formula & space group & system & functional & remark & result & experimental value \\
\hline
MgC₂ & No. 136 & +3% biaxial strain in the (100) plane & HSE06 & - & calculated minimum direct band gap 4.032 eV; strain energy 5.373 meV atom⁻¹; direction-averaged in-plane stress σip (positive for tension) 2.230 GPa & - \\
KZnSbBr₂Cl₄ & No. 5 & - & PBEsol & - & calculated minimum direct band gap 3.180 eV & - \\
TlPbBr₃ & No. 167 & - & TASK & - & calculated minimum direct band gap 3.666 eV & - \\
C10H10Fe & P21/c & - & HSE06+D3(BJ) & - & calculated minimum direct band gap 4.866 eV & - \\
Cd2SeTe & P3m1 & - & PBEsol & doubtful: the gap is so narrow that the bands may be crossed or inverted & calculated minimum direct band gap 0.141 eV & - \\
PbZn₄Se₅ & No. 119 & - & PBE0 & - & calculated minimum direct band gap 2.616 eV & - \\
Mg₂CdI₆ & No. 12 & - & N12-SX & - & calculated minimum direct band gap 3.583 eV & - \\
MgZnNa₄Si₂Se₈ & No. 38 & at 1 GPa & r²SCAN & - & calculated minimum direct band gap 1.713 eV & - \\
C₄H₁₀N₄O₂ & No. 14 & - & HSE06+D3 & - & calculated minimum direct band gap 5.904 eV; hole conductivity effective mass (directional harmonic mean) 4.991 m0 & - \\
Na₃TeF & No. 221 & +1% biaxial strain in the (001) plane & LMBJ & - & calculated minimum direct band gap 4.729 eV & - \\
Ag₂MgSnS₄ & No. 40 & - & r²SCAN & - & calculated minimum direct band gap 0.768 eV & - \\
CuAgSbO₃ & No. 7 & at 2.5 GPa & r2SCAN50+SOC & - & calculated minimum direct band gap 5.338 eV & - \\
CdZn₂SeTe₂ & No. 156 & - & r²SCAN & - & calculated minimum direct band gap 0.598 eV & - \\
Fr₃HI₂ & No. 164 & - & PBEsol & - & calculated minimum direct band gap 2.826 eV & - \\
C₄H₆Cl₁₀Ge₄ & No. 2 & +1% uniaxial strain along [010], other dimensions held & HSE06+D3 & - & calculated minimum direct band gap 5.405 eV; strain energy -0.036 meV atom⁻¹; uniaxial stress σ (positive in tension) 0.099 GPa & - \\
HfRe₂S₃Se₂Te & No. 8 & -2.4% biaxial strain in the (001) plane, other dimensions held & HSE06 & - & calculated minimum direct band gap 1.525 eV & - \\
C₁₈H₄Cl₄As₄S₄ & No. 2 & at 1 GPa & r2SCAN+D3(BJ)-ATM & - & calculated minimum direct band gap 1.018 eV & - \\
NaInSe₂ & No. 166 & - & GW (G0W0@PBE) & - & calculated minimum direct band gap 2.149 eV & - \\
BaNaAlF₆ & No. 149 & at 1.5 GPa & PBEsol & - & calculated minimum direct band gap 6.922 eV & - \\
CS2 & Pnma & - & HSE06+D3 & - & calculated minimum direct band gap 4.328 eV; hole conductivity effective mass (directional harmonic mean) 2.136 m0 & - \\
TiPt₂S₃Se₃ & No. 156 & +1.6% biaxial strain in the (0001) plane, other dimensions held & HSEsol & - & calculated minimum direct band gap 0.965 eV & - \\
21R-SiC & - & +4.5% shear strain between [1-100] and [0001] & HSE06 & - & calculated minimum direct band gap 3.833 eV & unstrained SiC (3C, F-43m): smallest direct gap 5.8 eV (X5v-X1c critical point transition, assigned with band calculation, reflectivity) \\
Hg₂Cd₃Se₄Te & No. 44 & - & r²SCAN & doubtful: the gap is so narrow that the bands may be crossed or inverted & calculated minimum direct band gap 0.131 eV & - \\
GaBP₂ & No. 156 & -0.8% biaxial strain in the (11-20) plane & GW (G0W0@r2SCAN) & - & calculated minimum direct band gap 1.282 eV & - \\